Calculated properties

When a N interstitial (N<sub>i</sub>) in monoclinic zirconium oxide (charge +2, spin 1/2, about C1 symmetry, nucleus: Zr with 7 O at 2.03 to 2.28 Å, 2.96 Å from the atom with the most spin) is calculated with DD-PBE0 on HSE06 geometries (remark: the isotropic part lacks core polarization), the axial hyperfine parameter b of ⁹¹Zr (defined by A∥ = a + 2b) is -1.95 MHz.